Computed values

[vdW-DF-cx] Pd6NiAl2, slab model of the (001) surface, about 12 Å thick ({110} on the underlying tetragonal axes): WF = 4.80 eV